DFT results

Calculations on Cu2HgBr3I in P1, no. 1 with r2SCAN yield a hole effective mass (harmonic mean over directions) of 0.930 m_e.
With PET-OMAD-S (machine-learned potential), we obtain for ZrGe2CuN in P4/mmm, no. 123 a lowest optical phonon frequency at Γ (imaginary shown as negative) of -325.5 1/cm.
With TASK, we obtain for YPO2S in P3m1 (remark: doubtful) a hole effective mass (harmonic mean over directions) of 1.096 m_e.
With r2SCAN, we obtain for Cu2Co2PtNi in P4/mmm a magnetic moment of 0.7 Bohr magnetons per atom.
Calculations on LaCu2Ge2 in I4/mmm, no. 139 with r2SCAN yield an atomic volume of 18 Å3/atom.
When Cd0.75Hg0.25Te (alloy, F-43m) is measured, the optical gap is 1.03 eV (film, electrodeposited, annealed at 300 C, optical absorption). Calculations on Cd3HgTe4 in P-4m2 with LDA yield a calculated smallest valence-to-conduction band gap at the same k-point of 0.189 eV.
With r2SCAN, we obtain for InAg in P63/mmc an atomic volume of 23 Å3/atom.
With r2SCAN, we obtain for Sc2In2S in R-3m, no. 166 (-1.5% uniaxial strain along [11-20], other dimensions held) a calculated energy gap of 0.0 eV.
With HSE06, we obtain for Al3P2As in P3m1, no. 156 (-0.75% uniaxial strain along [1-100]) a calculated energy gap of 2.0 eV.
With PET-OMat-S (machine-learned potential), we obtain for MnGaGe in P4/nmm, no. 129 (-3.6% biaxial strain in the (100) plane) a lowest optical phonon frequency at Γ (imaginary shown as negative) of 72.31 1/cm.
Calculations on Hf2S in P63/mmc with LDA yield an atomic volume of 18 Å3/atom.
Calculations on Al4AsS3 in I4/mmm, no. 139 (+3.6% uniaxial strain along [001]) with HSE06 (remark: without LO-TO splitting) yield a highest phonon wavenumber at q = 0 (without LO–TO splitting) of 310 1/cm.
With PET-MAD-S 1.6 (machine-learned potential), we obtain for Ga3AlPBi2As in Pmm2, no. 25 an atomic volume of 26 Å3/atom.
Calculations on Ge2BiSbSe5 in R3m, no. 160 with HSE12+SOC (remark: doubtful: the gap is so narrow that the bands may be crossed or inverted) yield a calculated smallest valence-to-conduction band gap at the same k-point of 0.044 eV.
With LDA, we obtain for CaPtO3 in Cmcm, no. 63 a calculated smallest valence-to-conduction band gap at the same k-point of 1.223 eV.
Calculations on HfPt2Ag in I4/mmm, no. 139 with r2SCAN yield a ΔEf of -0.8 eV per atom.
Calculations on GaScIn2N4 in C2/m, no. 12 with PBEsol yield a lowest optical phonon frequency at Γ (imaginary shown as negative) of 94.72 1/cm.
Calculations on MoVTe4 in P-6m2, no. 187 with r2SCAN+rVV10 yield a maximum spin magnetic moment on a single atom of 1.249 Bohr magnetons.
With HSE06, we obtain for FeCr2S4 in C2/m, no. 12 (-1.6% biaxial strain in the (001) plane) a calculated energy gap of 0.0 eV.
With HISS, we obtain for Sr2Si2As3P in C2, no. 5 (remark: doubtful) an average electron effective mass of 0.38 m_e.
With PBEsol+DMFT, we obtain for YRh2Zn3 in P6/mmm, no. 191 a highest long-lived on-site d-electron moment in the paramagnetic (PM) phase of 0.044 Bohr magnetons, a largest instantaneous d-shell moment m_inst of 1.065 Bohr magnetons and a quasiparticle mass renormalisation of 1.055.
With r2SCAN, we obtain for BaMg2Sb2 in P-3m1, no. 164 (remark: without LO-TO splitting) a highest phonon wavenumber at q = 0 (without LO–TO splitting) of 244 1/cm.
With r2SCAN+rVV10, we obtain for Ga7AlS8 in P3m1, no. 156 (+1% uniaxial strain along [11-20]) an atomic volume of 22 Å3/atom.
With LAK, we obtain for AgLaYAl in F-43m (on the lattice of MgLaYAl) a density of states within about 0.2 eV of the Fermi energy of 0.739 states/eV per atom and an average vF of 2.480 10⁵ m/s.
Calculations on CoAuAgIn2 in P3m1, no. 156 with PBEsol yield a density of states within about 0.2 eV of the Fermi energy of 0.754 states/eV per atom, an electron spin polarization in an energy window around EF of -42.04 %, a Hill shear modulus of 31.23 GPa, an E_Hill of 85.14 GPa, an elastic modulus C11 of 149.6 GPa and an elastic modulus C12 of 100.7 GPa.
With r2SCAN, we obtain for Ir2CoNi in I-4m2, no. 119 (remark: doubtful: a missing or small moment may come from starting with too little spin, or none) a density of states within about 0.2 eV of the Fermi energy of 1.140 states/eV per atom and an average vF of 3.415 10⁵ m/s.
With HSE06, we obtain for Sr5CaAg4Li2 in C2/m, no. 12 an atomic volume of 32 Å3/atom.
With SevenNet-0 (machine-learned potential), we obtain for GaAl5SbAs5 in P3m1, no. 156 (-4.5% biaxial strain in the (0001) plane) a strain energy Es of 40.25 meV/atom and an average in-plane stress (tensile positive) of -6.038 GPa.
With rVV10, we obtain for PtSeTe in C2/m, no. 12 an atomic volume of 25 Å3/atom.
Calculations on NbCo2Cu in Fm-3m, no. 225 (on the lattice of NbCo2Al) with LAK yield a magnetic moment of 0.7 Bohr magnetons per atom.
With MS-B86bl, we obtain for Ti2NbC2Si in P-6m2, no. 187 a density of states within about 0.4 eV of the Fermi energy of 0.375 states/eV per atom.
Calculations on zinc-blende ZnS in F-43m (+0.8% biaxial strain in the (110) plane) with PBEsol yield a strain energy Es of 1.123 meV/atom and an average in-plane stress (tensile positive) of 1.163 GPa.